Computed values

Task: estimate the rev-vdW-DF2 result for O2 adsorbed on bare Re(0001) (coverage 0.95 per nm², intact) (remark: at best metastable, as a reacted form is lower in r2SCAN+rVV10).
Answer: shortest bond length between an O atom of the adsorbate and an Re atom of the surface 1.81 Å